First-principles data

compound & symmetry & system & method & remark & theoretical minimum direct band gap [eV] & experimental value \\
\hline
tetragonal SnZnO$_{2}$ & P4mm & at the lattice parameters of CdSnO$_{2}$ & vdW-DF2 & - & 2.114 & - \\
trigonal In$_{4}$SeS$_{3}$ & P$\bar{3}$m1 & (0001) biaxial strain, ε = -1% & PBE+D3(BJ) & - & 0.851 & - \\
Mo$_{2}$SeS$_{3}$ & - & 2D form & HSE06@PBE & - & 2.098 & - \\
CuAlTe2 & - & sheet, +6% uniaxial strain in its plane, at right angles to a shortest lattice vector & HSEsol & - & 1.331 & - \\
trigonal AlInSb$_{2}$ & P3m1 & (0001) biaxial strain, ε = -0.5% & DFT (PBEsol) & - & 0.421 & - \\
hexagonal indium nitride & - & - & hybrid DFT (HSE06) & - & 0.383 & band gap = 0.7 eV (approximate) \\
rhombohedral TlYO$_{3}$ & R32 & - & AM05 & - & 1.413 & - \\
pyrochlore ytterbium titanate & - & (001) biaxial strain, ε = +3% & HSEsol & 4f levels left out & 3.765 & - \\